1. Pr4Co2O9 [P2]: HSE06 (remark: 4f levels left out) HSE06 band gap 2.64 eV
2. hexagonal LiMgP [P6_3mc]: r2SCAN formation energy -0.8 eV per atom